(101)-oriented alpha-cristobalite SiO2 with 4.9 Q3 Si-OH surface sites per nm², band of the Si-O stretch of O bonded to Si and Zn (one mode per cell) at the reacting site after the step Zn-O-H* + HfCl4 → Zn-O-HfCl3* + HCl (earlier: ZnMe2 binds at O-H and loses Me as CH4, then H2O replaces the grafted group's Me with OH, releasing CH4), 1.6 nm² surface cell; rev-vdW-DF2 (remark: not checked against measurements; the product may have lower forms); IIR per cell (E ⊥ surface): 140 km/mol
fluorine-terminated m-HfO2(001) with a bridging F density of 7.6 nm⁻², C atom (in C6H15O3Si; bonded to 3 H and C; one of 3 alike) of reacted Si(OEt)4 (split into C6H15O3Si (on Hf and O) and C2H5O (on Hf)), surface concentration Γ = 0.95 nm⁻²; r2SCAN on r2SCAN+rVV10 geometries (remark: one of several forms of this termination; the surface is metastable, as it has a lower form; other products may be lower); Bader charge on C in the ground state: -0.01 e; QTAIM charge of C in the presence of the core hole, including the hole's charge: -1.12 e; Bader electrons gained by the adsorbate upon core-hole creation (overestimates the charge transfer): 0.11; initial-state C 1s CLS range over like atoms (max − min): 0.33 eV